Computed values

When hafnium on the tantalum site (15-fold site) in orthorhombic Ta3GaC (Cmcm, #63) (site fraction 1/18) is calculated with DFT-PBEsol, the density of states within about 0.4 eV of the Fermi level is 0.386 states/eV per atom.
When a neutral Al interstitial in InAlS2 (I4/mcm) (32-atom cell) is calculated with MVS, the density of states within about 0.4 eV of the Fermi level is 0.138 states/eV per atom.